Computed values

| crystal | symmetry | case | theory | remark | me* [m0] |
|---|---|---|---|---|---|
| ZnAu2SiS2Te2 | C2 | - | GGA-PBEsol | doubtful: two programs disagree under PBEsol | 0.28 |
| Ga2TeSe4 | I4/m | - | HSE | - | 0.25 |
| SnGaO3 | P-31m | on the lattice of AlSnO3 | r²SCAN | - | 0.29 |
| Se3Te2 | Cc | +3.6% biaxial strain in the (001) plane | MGGAC | - | 0.60 |